Simulation summary

C3H4Cl2CuN2S (P21/c, no. 14) by r2SCAN+rVV10 => nearest-neighbour C–H distance 1.08 Å, nearest-neighbour C–N distance 1.30 Å, nearest-neighbour C–S distance 1.70 Å, nearest-neighbour Cu–N distance 2.02 Å, nearest-neighbour Cu–Cl distance 2.27 Å
ordered Mg0.5Zn0.5Al3 (Amm2, no. 38) by DFT-r2SCAN => Fermi-level DOS projected onto Zn 3d orbitals (per eV per Zn atom) 0.016, Fermi-level DOS projected onto Al 3p orbitals (per eV per Al atom) 0.29
Ag2CuGaSe4 (I-4, no. 82) by DFT-r2SCAN => absolute value of the nuclear quadrupole coupling constant of gallium 1.15 MHz, frequency of the uppermost Ga NQR line 0.576 MHz, Vzz at the Se nucleus 10.1 ×10²¹ V/m², Se quadrupolar asymmetry parameter ηQ 0.14
AcPuN3 (C2/m, no. 12) by DFT-r2SCAN => ΔE_hull 0.0 meV/atom, E_coh 5.53 eV atom⁻¹, density 10.93 g/cm^3, formation energy E_f calculated with spin–orbit coupling (SOC) -1.378 eV atom⁻¹
Tl8S3I2 (C2/m, no. 12) by r2SCAN+rVV10 => 6s orbital population per Tl atom (occupied states) 1.8, occupied Tl 6s band center relative to the valence band maximum -4.56 eV, 6p orbital population per Tl atom (occupied states) 1.1, 3p orbital population per S atom (occupied states) 4.6, occupied S 3p band center relative to the valence band maximum -1.90 eV, 5p orbital population per I atom (occupied states) 5.2
Sr2CuCoN2 (Pmmm, no. 47) by DFT-HSE06 => theoretical band gap 0.61 eV
ordered CsK0.5Na0.5Se (Ibam, no. 72) by r2SCAN+rVV10 => heat of formation -1.32 eV atom⁻¹
Pd4GaSi (Pnma) by DFT-r2SCAN => 3p orbital population per Si atom (occupied states) 2.7, occupied Si 3p band center relative to the Fermi level -4.56 eV
Rh8GeSb2 (Immm) by DFT-r2SCAN => unscreened intraband plasma energy 2.84 eV, minimum Drude plasma frequency over polarization directions 2.45 eV, energy of the lowest-lying plasmon 14.81 eV, −ε1/ε2 at 633 nm 0.26, solar absorptance αs (opaque) 35 %, visible transmittance T_vis at a film thickness of 10 nm 13 %
CaZn2Ti2O7 (Imm2) by r2SCAN shifted to the HSE06 gap => n(0) 2.04, optical dielectric constant 4.14, refractive index n (λ = 589 nm) 2.09, long-wavelength Δn 0.072, birefringence (λ = 589 nm) 0.083, Vd 29
Ba2Cu3VS6 (C2/c) by DFT-r2SCAN => elastic tensor component C46 -2.7 GPa
NaCeP2Se6 (P21/c, no. 14) by r2SCAN+rVV10 => average partial charge on sodium by Bader partitioning 0.87 e, average partial charge on cerium by Bader partitioning 1.84 e, average partial charge on phosphorus by Bader partitioning 0.41 e, average partial charge on selenium by Bader partitioning -0.59 e
C9H11ClN6O2 (P21, no. 4) by DFT-HSE06 => theoretical band gap 3.52 eV
EuAcS2 (P4/mmm, no. 123) by r2SCAN+rVV10 => mean Bader basin volume V_Bader of Eu 20.8 Å³, mean Bader basin volume V_Bader of Ac 25.5 Å³, mean Bader basin volume V_Bader of S 30.3 Å³
LaZrPt (P4/nmm, no. 129) by DFT-r2SCAN => nearest-neighbour Zr–Pt distance 2.72 Å, nearest-neighbour La–Pt distance 2.94 Å
Tl4Y3BiS8 (R-3m, no. 166) by r2SCAN shifted to the HSE06 gap+SOC => theoretical E_onset − Eg 0.78 eV, direct optical absorption onset E_onset at 10 μm⁻¹ 2.35 eV, α_dir(589 nm) 4.3 per μm, ideal solar cell efficiency for a 0.5 μm thick absorber with direct absorption only 12.5 %